Computed values

## gaseous SiF(OH), name: fluoro(hydroxo)silicon
ωB97M-V without VV10//ωB97X-D3(BJ) results
remark: not checked against measurements
static isotropic electronic polarizability α_iso: 5.03 Å3

## gaseous SeCl(OEt), name: chloro(ethoxo)selenium
ωB97M-V without VV10//ωB97X-D3(BJ) results
remark: not checked against measurements
static isotropic electronic polarizability α_iso: 11.0 Å3

## gaseous AsCl2(NEt2), name: dichloro(diethylamino)arsine
ωB97M-V without VV10//ωB97X-D3(BJ) results
remark: not checked against measurements
static isotropic electronic polarizability α_iso: 17.6 Å3

## gaseous Nb(NtBu)(OH), name: (tert-butylimido)(hydroxo)niobium
ωB97M-V without VV10//ωB97X-D3(BJ) results
remark: not checked against measurements; a ground state's spin is unsure
static isotropic electronic polarizability α_iso: 19.3 Å3

## gaseous GeBr3, name: tribromogermyl radical
ωB97M-V without VV10//ωB97X-D3(BJ) results
remark: not checked against measurements
static isotropic electronic polarizability α_iso: 15.0 Å3

## gaseous GaMe2(SiCl3), name: dimethyl(trichlorosilyl)gallium
ωB97M-V without VV10//ωB97X-D3(BJ) results
remark: not checked against measurements
static isotropic electronic polarizability α_iso: 18.4 Å3

## gaseous InH(NMe2), name: (dimethylamido)hydridoindium
ωB97M-V without VV10//ωB97X-D3(BJ) results
remark: not checked against measurements
static isotropic electronic polarizability α_iso: 12.3 Å3

## gaseous Mo(iPrCp)2, name: bis(isopropylcyclopentadienyl)molybdenum
ωB97M-V without VV10//ωB97X-D3(BJ) results
remark: not checked against measurements
static isotropic electronic polarizability α_iso: 31.5 Å3

## gaseous W(NtBu)(NMe2)2, name: (tert-butylimido)bis(dimethylamido)tungsten
ωB97M-V without VV10//ωB97X-D3(BJ) results
remark: not checked against measurements
static isotropic electronic polarizability α_iso: 27.5 Å3

## gaseous IrCl(PF3), name: chloro(trifluorophosphine)iridium
ωB97M-V without VV10//ωB97X-D3(BJ) results
remark: not checked against measurements
static isotropic electronic polarizability α_iso: 11.6 Å3

## gaseous GaMe(nBu), name: butyl(methyl)gallium
ωB97M-V without VV10//ωB97X-D3(BJ) results
remark: not checked against measurements
static isotropic electronic polarizability α_iso: 15.3 Å3

## gaseous CoCl2(py), name: dichloro(pyridine)cobalt
ωB97M-V without VV10//ωB97X-D3(BJ) results
remark: not checked against measurements
static isotropic electronic polarizability α_iso: 17.7 Å3

## gaseous BMe2, name: dimethylboron
ωB97M-V without VV10//ωB97X-D3(BJ) results
remark: not checked against measurements
static isotropic electronic polarizability α_iso: 7.07 Å3

## gaseous V(OiPr), name: isopropoxovanadium
ωB97M-V without VV10//ωB97X-D3(BJ) results
remark: not checked against measurements
static isotropic electronic polarizability α_iso: 18.1 Å3

## gaseous Sn(SiCl3)Cl3, name: trichloro(trichlorosilyl)tin
ωB97M-V without VV10//ωB97X-D3(BJ) results
remark: not checked against measurements
static isotropic electronic polarizability α_iso: 21.9 Å3

## gaseous BCl(OH2), name: aquachloroboron
ωB97M-V without VV10//ωB97X-D3(BJ) results
remark: not checked against measurements
static isotropic electronic polarizability α_iso: 6.36 Å3

## gaseous SbHMe2, name: hydridodimethylantimony
ωB97M-V without VV10//ωB97X-D3(BJ) results
remark: not checked against measurements
static isotropic electronic polarizability α_iso: 10.7 Å3

## gaseous Ir(NH2)3, name: triamidoiridium
ωB97M-V without VV10//ωB97X-D3(BJ) results
remark: not checked against measurements
static isotropic electronic polarizability α_iso: 10.7 Å3

## gaseous OsF6, name: osmium hexafluoride
ωB97M-V without VV10//ωB97X-D3(BJ) results
remark: not checked against measurements
static isotropic electronic polarizability α_iso: 7.50 Å3

## gaseous NiH, name: nickel monohydride
ωB97M-V without VV10//ωB97X-D3(BJ) results
remark: not checked against measurements
static isotropic electronic polarizability α_iso: 5.64 Å3

## gaseous Ta(NtBu)(NEtMe)2, name: (tert-butylimido)bis(ethylmethylamido)tantalum
ωB97M-V without VV10//ωB97X-D3(BJ) results
remark: not checked against measurements
static isotropic electronic polarizability α_iso: 30.3 Å3

## gaseous GaH3, name: gallium trihydride
ωB97M-V without VV10//ωB97X-D3(BJ) results
remark: not checked against measurements
static isotropic electronic polarizability α_iso: 4.83 Å3

## gaseous CaF, name: calcium monofluoride
ωB97M-V without VV10//ωB97X-D3(BJ) results
remark: not checked against measurements
static isotropic electronic polarizability α_iso: 17.5 Å3

## gaseous iBu, name: isobutyl radical
ωB97M-V without VV10//ωB97X-D3(BJ) results
remark: not checked against measurements
static isotropic electronic polarizability α_iso: 7.99 Å3

## gaseous IrCp(C2H4), name: (cyclopentadienyl)(ethylene)iridium
ωB97M-V without VV10//ωB97X-D3(BJ) results
remark: not checked against measurements
static isotropic electronic polarizability α_iso: 16.9 Å3

## gaseous ZnF(acac), name: (acetylacetonato)fluorozinc
ωB97M-V without VV10//ωB97X-D3(BJ) results
remark: not checked against measurements
static isotropic electronic polarizability α_iso: 13.6 Å3

## gaseous Ag(N2), name: (dinitrogen)silver
ωB97M-V without VV10//ωB97X-D3(BJ) results
remark: not checked against measurements
static isotropic electronic polarizability α_iso: 10.6 Å3

## gaseous C(OH), name: hydroxocarbon
ωB97M-V without VV10//ωB97X-D3(BJ) results
remark: not checked against measurements
static isotropic electronic polarizability α_iso: 2.86 Å3

## gaseous AlH3(OH2), name: aquatrihydridoaluminium
ωB97M-V without VV10//ωB97X-D3(BJ) results
remark: not checked against measurements
static isotropic electronic polarizability α_iso: 6.11 Å3

## gaseous CH2FCH2, name: 2-fluoroethyl radical
ωB97M-V without VV10//ωB97X-D3(BJ) results
remark: not checked against measurements
static isotropic electronic polarizability α_iso: 4.29 Å3

## gaseous HfCl3(OPh), name: trichloro(phenoxo)hafnium
ωB97M-V without VV10//ωB97X-D3(BJ) results
remark: not checked against measurements
static isotropic electronic polarizability α_iso: 23.4 Å3

## gaseous AlCl2(OH), name: dichloro(hydroxo)aluminium
ωB97M-V without VV10//ωB97X-D3(BJ) results
remark: not checked against measurements
static isotropic electronic polarizability α_iso: 8.02 Å3